| Compound | Symmetry | System | Theory | Result |
|---|---|---|---|---|
| trigonal Pb3BrI5 | P3m1 | - | optB88-vdW | theoretical widest gap in the density of states around E_F 2.078 eV; theoretical electronic gap between occupied and empty levels 2.078 eV |
| tetragonal LuSH | P4/nmm | neutral point defect H_i, calculated in a cell of 24 atoms | DFT-r2SCAN | maximum host-atom displacement 0.126 Å |
| CsAsF6 | R-3 | (11-20) surface, 7.4 Å film | HSE06@PBE | ionization energy 11.08 eV |
| orthorhombic Nb3O8 | Cmmm | - | DFT-PBE | D_calc 4.951 g cm⁻³; ⟨d_NN⟩ 1.961 Å; a-axis length 6.645 Å; unit-cell edge length b 10.55 Å; cell parameter along the c axis 3.892 Å; mean bond length at the Nb site for 6-fold coordination 2.018 Å |